HSE06 gives the V_Si–O_i complex in beta-silicon nitride (remark: v_Si–O_i(0) can rearrange into a lower defect; v_Si–O_i can rearrange into a lower defect) a metastable (+1/0) level relative to the valence band maximum of 0.23 eV and a metastable (+1/0) level's depth below the conduction band minimum of 5.54 eV. r2SCAN gives the Sr–Zr antisite pair in orthorhombic SZO (Pnma) (charge: 0) an energy required to interchange two atoms on nearby lattice sites of 3.90 eV.